At the PBEsol ΔSCF on r2SCAN+rVV10 geometries level, a C atom (bonded to 2 H and O, and to Ru of the surface) of intact adsorbed HCHO on bare Ru(0001) surface (0.99 nm⁻² coverage) shows a core-level C 1s binding energy (from the Fermi level, calibrated to one measured line) of 284.29 eV. At the r2SCAN ΔSCF on r2SCAN+rVV10 geometries level, a C atom (bonded to 3 H and C; one of 3 alike) of intact adsorbed AlEt3 on α-cristobalite SiO2(101) with 4.9 single silanols per nm² (coverage 0.61 per nm²) (remark: its lab check passed, but had no case like this) shows a core-level C 1s binding energy (from the vacuum level of the adsorbate-free surface, calibrated to one measured line) of 289.44 eV. At the r2SCAN ΔSCF on r2SCAN+rVV10 geometries level, a C atom (in C5H7O2; bonded to O and 2 C; one of 2 alike) of reacted acetylacetone (enol) (split into C5H7O2 (on Mo) and H (on Mo)) on Mo(110), with half a layer of O in threefold hollows (2×1) (coverage 0.89 per nm²) (remark: its lab check passed, but had no case like this; other products may be lower) shows a core-level C 1s binding energy (from the Fermi level, calibrated to one measured line) of 285.41 eV. At the HSE06 ΔSCF on r2SCAN+rVV10 geometries level, a C atom (bonded to 3 H and C; 1.9 Å above the adsorbate-free surface's top heavy atom) of intact adsorbed ZnEt2 on hydroxylated (-111) surface of monoclinic HfO2 with 2.3 terminal and 2.3 bridging OH groups per nm² (0.76 nm⁻² coverage) (remark: its lab check passed, but had no case like this) shows a core-level C 1s binding energy (from the vacuum level of the adsorbate-free surface, calibrated to one measured line) of 289.19 eV. At the RPBE ΔSCF on r2SCAN+rVV10 geometries level, a C atom (in C10H8Co; bonded to H, 2 C and Co; one of 8 alike) of reacted CoCp2 (split into C10H8Co (on Ru) and 2 × H (on Ru)) on bare RuAl(110) surface (1.00 nm⁻² coverage) (remark: its lab check passed, but had no case like this; other products may be lower) shows a core-level C 1s binding energy (from the Fermi level, calibrated to one measured line) of 284.53 eV.